crystal; symmetry; case; functional; result; experimental value
NaLa23V7O44(PO4); No. 6; -; HSE06; calculated bandgap 2.6 eV; -
La7NdBi7IO32; No. 1; NM calculation; r²SCAN; volume 15 Å³ per atom; -
ScTa2C3; C2/m; (131) surface; BEEF-vdW, on RPBE's structures; E_ads(H) from BEEF-vdW -0.18 eV; -
LiReO4; No. 110; -; r²SCAN; "average surface energy of the equilibrium crystal shape 0.25 J m-2; percentage area of the main crystallographic form in the equilibrium habit 50 %; Wulff shape flatness 1; formation energy ΔE_f for a 5 nm crystallite -1.967 eV atom⁻¹"; -
Ca2Fe2O5; No. 166; -; r²SCAN+U; calculated lowest direct bandgap 2.20 eV; -
CuAu-ordered AgInSe2; P-4m2; neutral In vacancy; r²SCAN+rVV10; total magnetic moment difference (cell with one vacancy minus perfect cell) 1.61 Bohr magnetons; -
alpha-Al2O3; R-3c; -; r²SCAN+U; enthalpy of formation -3.4 eV atom⁻¹; formation enthalpy = -1670 kJ/mol, or -3.462 eV/atom (corundum, 293 K)
Mn3Pd6Pb; C2/m; -; r²SCAN; volume 16 Å³ per atom; -
LiAgHgSnS4; No. 82; point defect V(S); the study of a defect in HSE06 (with r²SCAN's lattice and size correction); "HSE06 donor ionization energy 1.23 eV; depth of the deepest anion vacancy level from the nearest band edge (HSE06) 0.71 eV"; -
MnRh2ZnSb; No. 129; -; PBEsol; "maximum local moment m_max 3.62 Bohr magnetons; saturation magnetisation μ_0M_s 0.00 T; absolute DOS spin polarization at E_F 0.00 %; magnetic energy difference ΔE = E_other − E_FM (lowest-energy other order) -37 meV per magnetic atom"; -
In2SnSe; I-42d; -; HSE06; calculated bandgap 0.1 eV; -
Fe2Ni2S; No. 87; -; r²SCAN; "density ρ 6.21 g/cc; energy relative to competing phases 193 meV/atom; cohesive energy 4.42 eV atom⁻¹; density of states at the Fermi level 0.61 per eV per atom"; -